First-principles data

crystal & space group & system & theory & remark & E − E(I4/mmm) [meV/atom] \\
\hline
orthorhombic Ta₂O₅ (tantalum pentoxide) & Pbam & - & PBEsol & doubtful: it includes the strain energy of another functional's geometry & -54.16 \\
orthorhombic Nb₂O₅ (niobium pentoxide) & Pmmn & - & LAK & doubtful: it includes the strain energy of another functional's geometry & -168.5 \\
cubic NaAgO & F4̄3m & - & PBE & - & 308.0 \\
bcc calcium & - & - & MEAM (force field) & - & 0.00 \\
hexagonal HgI (mercurous iodide) & P6₃mc & - & rev-vdW-DF2 & - & 262.9 \\
rutile vanadium dioxide & - & relaxed from the rutile structure & PBEsol & doubtful: it includes the strain energy of another functional's geometry & -9.81 \\
hexagonal WN (tungsten mononitride) & P6₃mc & - & PET-OMAD-S (machine-learned potential) & - & 51.86 \\
trigonal Mg₂SiO₄ (magnesium orthosilicate) & P3̄m1 & - & rigid-ion Morse (force field) & - & -12.45 \\
cubic Pd (palladium) & Im3̄m & - & WC & doubtful: it includes the strain energy of another functional's geometry & 4.82 \\
zinc-blende lithium chloride & - & - & rev-vdW-DF2 & - & -61.56 \\
tetragonal RbAgO & I4/mmm & I4̄m2 before relaxation & PBE & - & 0.00 \\
cubic CuF (copper(I) fluoride) & F4̄3m & - & LAK & doubtful: it includes the strain energy of another functional's geometry & 36.47 \\
orthorhombic Nb₂S₅ & Cmmm & - & SCAN & doubtful: it includes the strain energy of another functional's geometry & -110.6 \\
orthorhombic V₂Se₅ & Pmmn & - & PBE & doubtful: it includes the strain energy of another functional's geometry & -104.7 \\
tetragonal CsAgO & I4/mmm & I4̄m2 before relaxation & SevenNet-l3i5 (machine-learned potential) & - & 0.00 \\
MnP4 & I4/mmm & started as Immm & PBE & not the ground state; doubtful: it includes the strain energy of another functional's geometry & 0.71 \\
orthorhombic H (hydrogen) & Cmmm & - & LDA & doubtful: it includes the strain energy of another functional's geometry & 10.06 \\
cubic HgBr (mercurous bromide) & Fm3̄m & - & rSCAN & doubtful: it includes the strain energy of another functional's geometry & 300.6 \\
orthorhombic NaSn₂ & Fmmm & - & LAK & doubtful: it includes the strain energy of another functional's geometry & 43.96 \\
Cu & Fm-3m & - & PBEsol & doubtful & -40.21 \\
tetragonal BaO₂ (barium peroxide) & I4₁/amd & - & PBEsol & - & 1006 \\
α-quartz SiO2 & P3221 & - & PBEsol & - & -8.36 \\
hexagonal HgF (mercurous fluoride) & P6₃mc & - & r2SCAN & doubtful: it includes the strain energy of another functional's geometry & 355.3 \\
orthorhombic V₂S₅ (vanadium pentasulfide) & Cmmm & - & r2SCAN & doubtful: it includes the strain energy of another functional's geometry & -105.6 \\